Computed values

Within r2SCAN ΔSCF on r2SCAN+rVV10 geometries, fluorinated MgO(111), with 13.1 bridging F per nm² (remark: its lab check passed, but had no case like this; its calibration, in a metal, may not carry over) is found to have an interior Mg 2p3/2 BE (depth ≈ 3 Å, vs. E$_{vac}$, one-point calibration to experiment) of 55.93 eV.